Simulation summary

monoclinic In2GeSiO7 [#8], fluorine replacing oxygen (F(O)) (site 5 of 5), site fraction 1/21; LDA; theoretical widest gap near the Fermi level 2.043 eV; theoretical gap between filled and empty levels 0.000 eV